Task: estimate the r2SCAN result for an O atom (bonded to 4 Zn; 2.64 Å from the defect) at interstitial H (charge -1; as H on metal; nearest metals Zn at 1.7 Å, Ga at 1.7 Å, Zn at 2.5 Å, Zn at 2.9 Å and Zn at 3.1 Å) in amorphous In-Ga-Zn oxide (In:Ga:Zn = 1:3:6) (remark: not checked against measurements; a learned potential made the glass; usually not the lowest form at this charge; without the cell's charged background, about 0.2 eV higher per unit of positive charge; with the core hole its sign may differ).
Answer: initial-state O 1s binding-energy shift (relative to its element's mean in the defect-free film) -0.35 eV and initial-state O 1s binding-energy shift (relative to the same atom without the defect) -0.42 eV

Q: What does r2SCAN-D4/SMD//B3LYP-D4 give for the wet-etch step in which aqueous NH2O⁻ cleaves Si(OH)3-H at the Si-H bond (extra explicit waters: 3, etchant: 1 M, mechanism: associative) (remark: this method missed its lab check; the change with temperature is unreliable)?
A: The log10 of the Eyring rate per bond in s⁻¹ (80 °C, 1 mol/L of etchant) is 3.4.